Simulation summary

compound, symmetry, method, result
Cs2RbAg3Sb2, R-3m, r2SCAN+rVV10, ab-plane effective electron mass 0.32 m_e; c-axis electron effective mass 1.4 m_e
KSO3Cl, Pnma, r2SCAN meta-GGA, c-axis electron effective mass 1.6 m_e; electron mass parallel to the a-axis 2.1 m_e; electron effective mass along the b axis 2.3 m_e
orthorhombic MgYKSe3, Cmcm, r2SCAN+rVV10, electron mass parallel to the a-axis 0.31 m_e; electron effective mass along the b axis 1.0 m_e; c-axis electron effective mass 1.3 m_e
SrGa2O(BO3)2, R32, r2SCAN meta-GGA, ab-plane effective electron mass 0.57 m_e; c-axis electron effective mass 0.55 m_e
triclinic Nb2Cr3Mn3O16, P1, r2SCAN+U, electron effective mass along the b axis 2.6 m_e; conduction-band effective mass 2° off the bc-plane normal 10 m_e
orthorhombic Ga2BaSe4, Cccm, r2SCAN+rVV10, electron mass parallel to the a-axis 0.35 m_e; c-axis electron effective mass 0.38 m_e; electron effective mass along the b axis 0.41 m_e
orthorhombic ZnSrO2, Pna21, r2SCAN meta-GGA, electron mass parallel to the a-axis 0.33 m_e; electron effective mass along the b axis 0.38 m_e; c-axis electron effective mass 0.39 m_e
monoclinic Co2K3O4, C2/c, r2SCAN+U, effective electron mass at 4° to the c direction 1.3 m_e; conduction-band effective mass 4° off the bc-plane normal 2.2 m_e
trigonal Nb2ZnBa3O9, P-3m1, r2SCAN meta-GGA, ab-plane effective electron mass 1.0 m_e; c-axis electron effective mass 1.8 m_e
hexagonal LaHPo, P-6m2, r2SCAN meta-GGA, ab-plane effective electron mass 0.24 m_e; c-axis electron effective mass 0.77 m_e
monoclinic C12H8CdI2N2, C2/c, r2SCAN+rVV10, electron effective mass at 30° from the normal to the ab plane 1.4 m_e; electron effective mass along the b axis 2.8 m_e; me* (8° from [10−1]) 4.8 m_e
C16H9NO2S, P-1, r2SCAN+rVV10, me* (22° from [01−1]) 1.6 m_e; me* (21° from [1−10]) 2.1 m_e; me* (18° from [111]) 6.0 m_e
tetragonal FeSr2O3F, P4/nmm, r2SCAN+U, ab-plane effective electron mass 17 m_e
RaSbO2Cl, Cmcm, r2SCAN meta-GGA, c-axis electron effective mass 0.49 m_e; electron mass parallel to the a-axis 0.95 m_e; electron effective mass along the b axis 2.1 m_e
monoclinic TiCaF5, P21/c, r2SCAN+U, c-axis electron effective mass 5.9 m_e
Rb2OsO2F4, C2/m, r2SCAN meta-GGA, electron effective mass along the b axis 4.4 m_e; electron mass parallel to the a-axis 14 m_e; c-axis electron effective mass 18 m_e